crystal  symmetry  functional  largest atomic moment [μB]  magnetisation [T]  size of the spin polarisation at Fermi level [%]  lead of parallel spins over the best other order [meV per magnetic atom]
Eu2Rh3Ir  #194  r²SCAN  6.69  1.40  62  30